Computed values

1. La4Os6O19 (space group I23): DFT (r2SCAN) localised surface plasmon Q factor (−ε_1/ε_2) for 633 nm light 0.00, power reflection coefficient at 633 nm 16 %, imaginary part of the interband dielectric function averaged over 800–2500 nm 8.2, mean absorption cross section per unit volume of a small sphere in water at wavelengths from 700 to 1350 nm 8.1 μm² per μm³, mean absorption cross section per unit volume of a small sphere in water at wavelengths from 400 to 700 nm 3.7 μm² per μm³